We ran r2SCAN+rVV10 on the reaction P=O + H2 → P(H)-OH of one molecule with one P=O bond in P-doped amorphous SiO2 (PSG) with eight Si atoms for every P atom (simulation cell Si32P4O74) (at one 1.45 Å bond picked as typical, with the attacked P bonded to O at 1.45, O at 1.57, O at 1.57 and O at 1.58 Å, and the double bond's O to 1 P, at the transition state) (remark: the glass is a bond-switching model) and found that its imaginary wavenumber with the rest of the glass held still is 1526 cm-1, its distance from the attacked P to the double bond's O is 1.54 Å, its distance from the attacked P to the molecule's attacking H is 1.77 Å, its distance from the molecule's attacking H to the transferred H is 1.05 Å and its distance from the double bond's O to the transferred H is 1.23 Å. We ran r2SCAN+rVV10 on the reaction Si-O + H2 → Si-H + H-O of one molecule with one Si-O bond in amorphous phase of Zn2SiO4 (at one 1.65 Å bond picked for a low product, with the attacked Si bonded to 4 O, and the leaving O to 1 Si and 2 Zn at angles of 91° and 111° to the bond, at the transition state) (remark: a learned potential made the glass; other bonds change too; reducing the cations instead may be far more favourable) and found that its imaginary wavenumber with the rest of the glass held still is 506 cm-1, its distance from the attacked Si to the leaving O is 1.80 Å, its distance from the attacked Si to the molecule's attacking H is 2.16 Å, its distance from the molecule's attacking H to the transferred H is 1.15 Å and its distance from the leaving O to the transferred H is 1.08 Å.